{"compound": "Li4IrO5", "space_group": "I4/m", "method": "DFT-r2SCAN", "volume [Å³ per atom]": 8.6}
{"compound": "NbFeAs", "space_group": "P-62m, #189", "system": "nonmagnetic calculation", "method": "DFT-PBE", "calculated band gap [eV]": 0.00}
{"compound": "OsSi4As4", "space_group": "P1", "method": "DFT-r2SCAN", "net magnetic moment [μB per atom]": 0.00}
{"compound": "Cs3VF5", "space_group": "P63/mcm, #193", "method": "r2SCAN+U", "formation energy [eV per atom]": -2.85}
{"compound": "NaPF6 (sodium hexafluorophosphate)", "space_group": "Ia-3, #206", "method": "r2SCAN0", "calculated least direct gap [eV]": 11.47, "density [g/cm³]": 3.08, "energy above competing phases [meV/atom]": 22, "measured": "NaPF6 (Fm-3m): density 2.369 g/cm³ (298 K)"}
{"compound": "GdMg8", "space_group": "P-3m1, #164", "method": "DFT-PBE", "bulk modulus [GPa]": 35}
{"compound": "Li2Mn4CdP4", "space_group": "P-4m2", "method": "DFT-r2SCAN", "largest atomic moment [μB]": 3.79, "magnetisation [T]": 0.00, "lead of parallel spins over the best other order [meV per magnetic atom]": -521}
{"compound": "Cs4Au3I13", "space_group": "Im-3, #204", "method": "r2SCAN+rVV10", "density [g/cm³]": 5.32, "cohesive energy [eV/atom]": 2.47}
{"compound": "BaGaSn2", "space_group": "I4/mmm, #139", "method": "DFT-r2SCAN", "net magnetic moment [μB per atom]": 0.00}
{"compound": "Mg6Sn2Si", "space_group": "Immm, #71", "method": "DFT-r2SCAN", "bulk modulus [GPa]": 50}
{"compound": "In2HfCl6", "space_group": "P21/c, #14", "method": "r2SCAN+rVV10", "volume [Å³ per atom]": 27.1}
{"compound": "FeTiF8", "space_group": "C2/m", "system": "element: Li", "method": "r2SCAN+U", "calculated band gap once filled with Li [eV]": 3.26}
{"compound": "CsVO3 (caesium metavanadate)", "space_group": "Pbcm, #57", "method": "DFT-r2SCAN", "bulk modulus [GPa]": 25, "measured": "bulk modulus 62.9 GPa (single crystal, isothermal, linear P-V fit, single-crystal XRD)"}
{"compound": "BaYAgTe3", "space_group": "Cmcm, #63", "method": "DFT-HSE06", "calculated band gap [eV]": 1.36}
{"compound": "Pa2OsAs", "space_group": "R-3m, #166", "method": "PBEsol, quasi-harmonic to first order", "mean linear thermal expansion at 300 K by PBEsol [10⁻⁶/K]": 6.5, "mean linear thermal expansion from 300 to 1000 K by PBEsol [10⁻⁶/K]": 7.0, "mean Grüneisen parameter at 300 K by PBEsol": 1.41}
{"compound": "Ca3TeO6", "space_group": "R-3", "method": "DFT-r2SCAN", "density [g/cm³]": 4.06, "energy above competing phases [meV/atom]": -75, "cohesive energy [eV/atom]": 5.18}